Calculated properties

Q: What does rev-vdW-DF2 give for PtF₅ (P2₁/c, monoclinic) (remark: open d shells are described poorly without a U; only collinear orders in a small cell were searched)?
A: The net magnetic moment per f.u. is 1 μ_B and the site magnetic moment (max.) is 0.43 μ_B.

Task: estimate the rev-vdW-DF2 result for MoCl₅ (P1̄, triclinic) (remark: has imaginary modes; open d shells are described poorly without a U; only collinear orders in a small cell were searched).
Answer: net magnetic moment per f.u. 1 μ_B and site magnetic moment (max.) 0.82 μ_B